Calculated properties

| Crystal | System | Method | Remark | Reaction energy [eV] |
|---|---|---|---|---|
| O vacancy close to the SiO2/GaN interface for the two polar orientations of GaN | 3.0 Å into the amorphous SiO2 from interface 1, the Ga face, (0001), of GaN against SiO2, total charge 0, reaction: among the atoms of Si-Si + HF, a step that breaks Ga-F, Si-Si and O-H and forms Ga-H, Si-F and Si-F | HSE06 | one path at one site in one model; not checked against measurements | -1.08 |
| Si dangling bond back-bonded to three O atoms near the interface of SiO2 on Si0.75Ge0.25(110) strained to Si | 4.3 Å into the amorphous SiO2 from interface 2, total charge 0, reaction: Si• + HCl → Si-Cl + H | RPBE | one path at one site in one model; an end point may not be fully relaxed; not checked against measurements | -0.75 |
| Si dangling bond back-bonded to three O atoms near the interface of SiO2 on Si0.5Ge0.5(001) strained to Si | 3.6 Å into the amorphous SiO2 from interface 2, total charge 0, reaction: Si-H + NH3 → Si-NH2 + H2 | r2SCAN+rVV10 | one path at one site in one model; the reactants have a lower arrangement; the products have a lower arrangement; not checked against measurements | -0.30 |
| Ge dangling bond back-bonded to three Ge atoms near the HfO2/Ge(001) interface | 0.6 Å into the Ge from interface 1, the upper (001) face of Ge against HfO2, total charge 0, reaction: Ge• + HCl → Ge-Cl + H | HISS | one path at one site in one model; the released atom ends up bonded, not free; an end point may not be fully relaxed; the path dips below its start; not checked against measurements | 0.13 |
| a Si dangling bond (backed by three C) near the interface of SiO2 on 4H-SiC(11-20) | 0.8 Å into the 4H-SiC from interface 1, total charge 0, reaction: Si-H + H2O → Si-OH + H2 | r²SCAN | one path at one site in one model; the reactants have a lower arrangement; the products have a lower arrangement; not checked against measurements | 1.20 |
| threefold-coordinated Si atom bonded to two Ge and one O close to the interface between a HfO2/SiO2 bilayer and Si0.75Ge0.25(001) epitaxially strained to Si | 0.4 Å into the Si0.75Ge0.25 from interface 4, the lower (001) face of Si0.75Ge0.25 against SiO2, total charge 0, reaction: Si-H + H2S → Si-SH + H2 | HSE06 | one path at one site in one model; the products have a lower arrangement; not checked against measurements | 0.48 |
| SiO2/Si(001) interface | Si dangling bond (backed by three Si, a centre of the Pb family) near the interface, 0.9 Å into the Si from interface 1, total charge 0, reaction: Si-F + H2O → Si-OH + HF | RPBE | one path at one site in one model; the reactants have a lower arrangement; the products have a lower arrangement; not checked against measurements | -0.06 |
| unsaturated Si bond on an Si atom bonded to one Ge, one O and one Si near the interface of HfO2/SiO2 on Si0.5Ge0.5(001) with the in-plane lattice constant of Si | 0.4 Å into the Si0.5Ge0.5 from interface 4, the lower (001) face of Si0.5Ge0.5 against SiO2, total charge 0, reaction: Si-H + H2O → Si-OH + H2 | HISS | one path at one site in one model; the molecule starts bonded to another atom; the products have a lower arrangement; not checked against measurements | 1.03 |
| non-defect Si-O bond near the interface of a-SiO2 covered by a-Al2O3 | 0.4 Å into the amorphous Al2O3 from interface 1, total charge 0, reaction: among the atoms of Si-O + a free H atom, a step that breaks Al-O, Al-O and Al-O and forms Al-O and O-H | RPBE | one path at one site in one model; not checked against measurements | 0.83 |
| Ge dangling bond back-bonded to three Ge atoms near the GeO2/Ge(001) interface | 1.5 Å into the Ge from interface 2, total charge 0, reaction: Ge• + H2O → Ge-OH + H | RPBE | one path at one site in one model; the end is hardly a minimum; not checked against measurements | 1.87 |
| an As dangling bond (backed by one Al, one Ga and one In) near the interface of Al2O3 on As-terminated In0.5Ga0.5As(001) | 1.0 Å into the In0.5Ga0.5As from interface 2, the lower As-terminated (001) face of In0.5Ga0.5As against Al2O3, total charge 0, reaction: As• + H2O → As-OH + H | HISS | one path at one site in one model; the dangling bond's spin starts on another atom; the released atom ends up bonded, not free; an end point may not be fully relaxed; the path dips below its start; not checked against measurements | 0.87 |